wurtzite boron phosphide (P6₃mc) was studied in r²SCAN, where its (∂Eg/∂T)_V at 300 K equals -0.11 meV/K, its zero-point vibrational correction to the bandgap without lattice expansion equals -104 meV and its electron-phonon renormalization of the band gap at 300 K (fixed lattice) equals -117 meV.
Within r²SCAN, tarbuttite (zinc hydroxyphosphate) is found to have a rate of change of band-gap energy with temperature at 300 K of -0.89 meV/K, a ΔEg(ZPR) of -577 meV, a band gap renormalization at 300 K of -731 meV, a band gap shift ΔEg at 300 K relative to 0 K of -154 meV and a ⟨ε∞⟩ of 2.90.
Within r²SCAN, ordered MgSe₀.₅S₀.₅ (R3̄m) is found to have a dE_g/dT due to thermal expansion at 300 K of -0.08 meV/K, a thermal-expansion term of the zero-point band-gap renormalisation of -12 meV and a thermal expansion (TE) correction to the static-lattice bandgap at 300 K of -27 meV.
2H-SiC (P63mc) was studied in r²SCAN, where its rate of change of band-gap energy with temperature at 300 K equals -0.20 meV/K, its ΔEg(ZPR) equals -190 meV, its band gap renormalization at 300 K equals -219 meV, its band gap shift ΔEg at 300 K relative to 0 K equals -29 meV and its ⟨ε∞⟩ equals 6.60. In experiments on it, the electronic permittivity is 6.84 (2H, along c).